First-principles data

With a test of r2SCAN's magnetic order (no splitting calculated), we obtain for Y211 (space group Pnma) a mean AM spin splitting at the HSE06 level of 0.000 eV. Calculations on Ni3O4 (space group Cmmm) with a study of an altermagnet's splitting in HSE06 (with r2SCAN's k-mesh correction) (remark: from a coarse k-mesh) yield a mean AM spin splitting at the HSE06 level of 0.096 eV. With a test of r2SCAN+rVV10's magnetic order (no splitting calculated), we obtain for KN2Tc (space group P41212) a mean AM spin splitting at the HSE06 level of 0.000 eV. Calculations on MoNi2O5 (space group I41/amd) with a study of an altermagnet's splitting in HSE06 (with r2SCAN+U's k-mesh correction) yield a mean AM spin splitting at the HSE06 level of 0.033 eV. With a study of an altermagnet's splitting in HSE06 (with r2SCAN's k-mesh correction), we obtain for Cu2Li3Mn2P3 (space group I4mm) (remark: from a coarse k-mesh) a mean AM spin splitting at the HSE06 level of 0.125 eV. With a study of an altermagnet's splitting in HSE06 (with r2SCAN's k-mesh correction), we obtain for CuF4Ni (space group P-421m) (remark: from a coarse k-mesh) a mean AM spin splitting at the HSE06 level of 0.035 eV. With a test of r2SCAN's magnetic order (no splitting calculated), we obtain for Cl2F2Tc (space group P-421m) a mean AM spin splitting at the HSE06 level of 0.000 eV. Calculations on tetragonal spinel zinc manganite with a study of an altermagnet's splitting in HSE06 (with r2SCAN+U's k-mesh correction) (remark: from a coarse k-mesh) yield a mean AM spin splitting at the HSE06 level of 0.079 eV. With a test of r2SCAN's magnetic order (no splitting calculated), we obtain for NaPr2IrO6 (space group P21/c) a mean AM spin splitting at the HSE06 level of 0.000 eV. With a study of an altermagnet's splitting in HSE06 (with r2SCAN+rVV10's k-mesh correction), we obtain for ClO5RbRu2 (space group Cm) a mean AM spin splitting at the HSE06 level of 0.087 eV. Calculations on nickel tellurite (space group Pnma) with a study of an altermagnet's splitting in HSE06 (with r2SCAN's k-mesh correction) (remark: from a coarse k-mesh) yield a mean AM spin splitting at the HSE06 level of 0.033 eV. Calculations on CuO2Pd (space group I4122) with a test of r2SCAN's magnetic order (no splitting calculated) yield a mean AM spin splitting at the HSE06 level of 0.000 eV.